Computed values

LAK on r²SCAN geometries gives an O atom (bonded to 2 In and 2 Ga; to 2 In and 1 Ga without the defect; 2.79 Å from the defect) at an O vacancy holding one H (charge -1; as H on metal; the missing O was bonded to 1 In and 2 Ga; nearest metals Ga at 1.7 Å, Ga at 1.9 Å, In at 2.2 Å, In at 3.2 Å and Ga at 3.5 Å) in amorphous In-Ga oxide (In:Ga = 1:2) (remark: such values missed their lab check; a learned potential made the glass; the structure isn't a minimum in HSE06; metals trap two of the electrons, and in HSE06 such forms are almost never as stable as charge +1) a ¹⁷O NMR quadrupolar coupling parameter C_Q of 2.68 MHz.
DFT-r2SCAN gives an O atom (bonded to 1 Ga and 3 Zn at 1.93 to 2.07 Å) in amorphous In-Ga-Zn oxide (In:Ga:Zn = 1:3:6) (defect-free, quenched sample 7) (remark: such values missed their lab check; a learned potential made the glass) a ¹⁷O NMR quadrupolar coupling parameter C_Q of 1.19 MHz and an EFG asymmetry parameter η of 0.14.